First-principles data

We ran RPBE on r2SCAN geometries on rhodium at the silicon position in cubic Mo₃Si (space group #223) (remark: not checked against measurements) and found that its heat of solution of rhodium (references: bulk Rh and bulk Si) is 1.19 eV.

When the V_O–I complex in tetragonal IrO₂ (space group #136) (I next to 4 Ir and 6 O, including the vacancy's formation, I taken from I2 gas, removed O referred to the pure element) is calculated with RPBE on rescaled r2SCAN geometries (remark: not checked against measurements), the energy of solution ΔE_sol (ZPE not included) is 6.95 eV and the energy of solution corrected for zero-point vibrations using r2SCAN frequencies is 6.98 eV.

We ran rev-vdW-DF2 on r2SCAN+rVV10 geometries on one N2 molecule in Y₂O₃ in the amorphous state (at one cell's lowest site, centred 1.04 Å from the nearest atom of the undisturbed glass, closest contact N to Y 2.46 Å) (remark: not checked against measurements; a learned potential made the glass; bonds of the glass change) and found that its E_sol (vs. free gas, < 0 if bound) is 0.34 eV.

When Ca on Ir's site in IrSi (space group Pnma) is calculated with r²SCAN (remark: not checked against measurements), the heat of solution of calcium (references: bulk Ca and bulk Ir) is 1.93 eV.

We ran r²SCAN on tin in an interstitial position in orthorhombic TiSi (space group #62) (remark: not checked against measurements; it pushes an atom of Si off its site) and found that its dissolution energy of Sn, referenced to bulk Sn is 5.80 eV.

We ran optB86b-vdW on r2SCAN geometries on substitutional chromium in cubic Au (space group #225) (remark: not checked against measurements) and found that its dissolution energy of Cr, referenced to bulk Cr is 0.19 eV.

We ran optB86b-vdW on r2SCAN geometries on lithium in an interstitial position in hexagonal Ta₅N₆ (space group #193) (remark: not checked against measurements) and found that its dissolution energy of Li, referenced to bulk Li is -1.13 eV.

We ran r²SCAN on Ge on V's site in V2N (space group P-31m) (remark: not checked against measurements) and found that its heat of solution of germanium (references: bulk Ge and bulk V) is 3.69 eV.

We ran PBEsol on r2SCAN geometries on an extra Co atom in amorphous Y2O3 (charge -1, Fermi level at mid-gap, mean over cells' lowest sites) (remark: not checked against measurements; a learned potential made the glass; charge or spin leaves the guest in some cells; an electronic state is unsure; the glass settled further in some cells) and found that its dissolution energy relative to bulk Co is 3.71 eV and its incorporation energy relative to an isolated Co atom is -2.11 eV.

We ran r²SCAN on a single interstitial V atom in a-Ru₅₀Zr₅₀ (relaxed from the largest voids, mean over sites) (remark: not checked against measurements; a learned potential made the glass) and found that its dissolution energy relative to bulk V is 0.19 eV.

We ran r²SCAN on an extra La atom in amorphous Al3O3N (charge +2, Fermi level at mid-gap, mean over cells' lowest sites) (remark: not checked against measurements; a learned potential made the glass; charge or spin leaves the guest in some cells) and found that its dissolution energy relative to bulk La is -1.05 eV and its incorporation energy relative to an isolated La atom is -4.98 eV.

When a single interstitial Mg atom in a-CaMgSi₂O₆ (charge +2, Fermi level at mid-gap, mean over cells' lowest sites) is calculated with HSE06 on r2SCAN geometries (remark: not checked against measurements; a learned potential made the glass), the incorporation energy relative to an isolated Mg atom is -4.49 eV.

When one H2 molecule in ZnSnO₃ in the amorphous state (at one cell's lowest site, centred 2.42 Å from the nearest atom of the undisturbed glass, closest contact H to O 2.18 Å) is calculated with r2SCAN+rVV10 (remark: not checked against measurements; a learned potential made the glass; for the intact gas, which may also react with the glass), the E_sol (vs. free gas, < 0 if bound) is 0.10 eV and the ZPE correction to the solution energy is 0.14 eV.

When indium at the carbon position in cubic HfC (space group #225) (rich limits set by the pure elements or spontaneous vacancies, ignoring other compounds) is calculated with RPBE on r2SCAN geometries (remark: not checked against measurements), the heat of solution of bulk indium at the Hf-rich limit is 5.48 eV and the heat of solution of bulk indium at the C-rich limit is 6.60 eV.

We ran PBEsol on r2SCAN geometries on interstitial Y in a-Si:H with 10 at.% H (charge 0, mean over cells' lowest sites) (remark: not checked against measurements; a learned potential made the glass; charge or spin leaves the guest in some cells; the glass settled further in some cells) and found that its dissolution energy relative to bulk Y is -1.15 eV and its incorporation energy relative to an isolated Y atom is -5.77 eV.

When Ti on Nb's site in Nb4N3 (space group I4/mmm) (the lowest of the inequivalent sites, rich limits set by the pure elements or spontaneous vacancies, ignoring other compounds) is calculated with PBEsol on r2SCAN geometries (remark: not checked against measurements), the heat of solution of bulk titanium at the Nb-rich limit is -1.16 eV and the heat of solution of bulk titanium at the N-rich limit is -3.20 eV.

When Au on Os's site in OsAl (space group Pm-3m) (rich limits set by the pure elements or spontaneous vacancies, ignoring other compounds) is calculated with r²SCAN (remark: not checked against measurements), the heat of solution of bulk gold at the Os-rich limit is -0.27 eV and the heat of solution of bulk gold at the Al-rich limit is -1.15 eV.

When one Xe atom in Si₂₈B₂₄N₅₄C₈H₁₀ model of amorphous SiBCN with 8 at.% hydrogen (at one cell's lowest site, centred 2.68 Å from the nearest atom of the undisturbed glass, closest contact Xe to H 2.74 Å) is calculated with PBE0-D3(BJ) on r2SCAN+rVV10 geometries (remark: not checked against measurements; the glass is a bond-switching model; bonds of the glass change; counted from a lower form of the glass), the E_sol (vs. free gas, < 0 if bound) is 0.08 eV.

When interstitial Cl in WC (space group P-6m2) (most stable site, Cl taken from Cl2 gas) is calculated with r2SCAN+rVV10 on rescaled r2SCAN geometries (remark: not checked against measurements; the small cell strains the interstitial, raising its energy), the energy of solution ΔE_sol (ZPE not included) is 8.41 eV and the energy of solution corrected for zero-point vibrations using r2SCAN frequencies is 8.47 eV.

When fluorine in an interstitial position in hexagonal MoC (space group #187) (most stable site, F taken from F2 gas) is calculated with PBEsol on rescaled r2SCAN geometries (remark: not checked against measurements), the energy of solution ΔE_sol (ZPE not included) is 2.29 eV and the energy of solution corrected for zero-point vibrations using r2SCAN frequencies is 2.33 eV.

We ran optB86b-vdW on r2SCAN geometries on bismuth at the aluminum position in tetragonal TiAl₃ (space group #139) (the lowest of the inequivalent sites) (remark: not checked against measurements) and found that its heat of solution of bismuth (references: bulk Bi and bulk Al) is 1.22 eV.

We ran optB86b-vdW on r2SCAN geometries on Sb on Ru's site in RuSi (space group Pm-3m) (rich limits set by the pure elements or spontaneous vacancies, ignoring other compounds) (remark: not checked against measurements; may not be converged with the cell's size) and found that its heat of solution of bulk antimony at the Ru-rich limit is 5.85 eV and its heat of solution of bulk antimony at the Si-rich limit is 5.25 eV.

We ran r²SCAN on the V_Ru–P complex in tetragonal RuO₂ (space group #136) (P next to 6 O, including the vacancy's formation, P taken from PH3 with release of H2, removed Ru referred to the pure element) (remark: not checked against measurements; run without spin, though r2SCAN would give the crystal moments) and found that its energy of solution ΔE_sol (ZPE not included) is -1.80 eV and its zero-point-corrected energy of solution ΔE_sol is -1.97 eV.

We ran RPBE on r2SCAN geometries on iridium in an interstitial position in orthorhombic Ni₂Si (space group #62) (remark: not checked against measurements; the whole cell distorts, so it may depend on the cell's size; it pushes an atom of Ni off its site) and found that its dissolution energy of Ir, referenced to bulk Ir is 2.64 eV.